SnGe<sub>2</sub>Sb<sub>6</sub>Te<sub>12</sub>, freestanding sheet
functional: PW91
remark: doubtful: it includes the strain energy of another functional's geometry
alloy formation energy referenced to the corresponding GeSb<sub>2</sub>Te<sub>4</sub> and SnSb<sub>2</sub>Te<sub>4</sub> sheets: 2.735 meV per atom